Computed values

| Crystal | Symmetry | System | Functional | Remark | Substitution energy [eV] |
|---|---|---|---|---|---|
| In$_2$Al$_2$AsSb$_3$ | Cm, no. 8 | Te atom occupying an As lattice site (next to 3 Al and 1 In), 1 of 6 replaced | r2SCAN+D3(BJ)-ATM | doubtful: it includes the strain energy of another functional's geometry | 0.39 |
| TaIr | Pmma, no. 51 | Mo atom occupying an Ir lattice site (site 2 of 2), 1 of 12 replaced | r2SCAN meta-GGA | doubtful: the cell, or its vacuum, may be too small for this result | 1.49 |
| HfTi$_3$C$_2$As$_2$ | P3m1, no. 156 | W atom occupying a Ti lattice site (site 1 of 3), 1 of 12 replaced | BLYP | doubtful: it includes the strain energy of another functional's geometry | 1.29 |
| MgTi$_3$C | Pm-3m, no. 221 | Cu atom occupying a Mg lattice site, 1 of 7 replaced | r2SCAN meta-GGA | - | -0.13 |
| Ge11Si | C2 | Sn substituting for Si, 1 in 4 | r2SCAN meta-GGA | - | 0.23 |
| β-TeI | C2/m | Sb substituting for Te (5-fold site), 1 in 12 | r2SCAN+D3(BJ) | - | 0.26 |
| In4AlP3As2 | Cm | Ge substituting for As, 1 in 6 | rVV10 | doubtful: it includes the strain energy of another functional's geometry | 1.27 |
| Pd$_6$SnTe$_2$ | P31m, no. 157 | Se atom occupying a Te lattice site, 1 of 12 replaced | MACE-MPA-0 (machine-learned potential) | - | 0.21 |
| Ge$_3$P$_4$ | P-43m, no. 215 | Si atom occupying a Ge lattice site, 1 of 24 replaced | N12 | doubtful: it includes the strain energy of another functional's geometry | -0.31 |
| Nb$_2$CuCS$_2$ | P3m1, no. 156 | Sn atom occupying a Nb lattice site (3-fold site), 1 of 8 replaced | HSE06 hybrid DFT | - | 5.15 |
| PbO | P4/nmm | Er substituting for Pb, 1 in 16 | rVV10 | - | -3.20 |
| Ga$_2$Al$_4$AsSb$_5$ | C2, no. 5 | Te atom occupying a Sb lattice site (site 2 of 5), 1 of 15 replaced | PET-MAD-S 1.6 (machine-learned potential) | - | -0.30 |
| LiSrBi | Pnma, no. 62 | Ba atom occupying a Sr lattice site, 1 of 8 replaced | r2SCAN+D3(BJ) | - | 0.05 |
| CaNi$_6$As$_4$ | P-6m2, no. 187 | Zn atom occupying a Ni lattice site (11-fold site), 1 of 18 replaced | DFT (PBEsol) | - | 0.86 |
| full-Heusler MnCo$_2$Si | - | Mg atom occupying a Si lattice site, 1 of 8 replaced | r2SCAN meta-GGA | - | 2.38 |
| BiIO4 | Pca21 | P substituting for O (site 2 of 4), 1 in 16 | r2SCAN+rVV10 | - | 4.68 |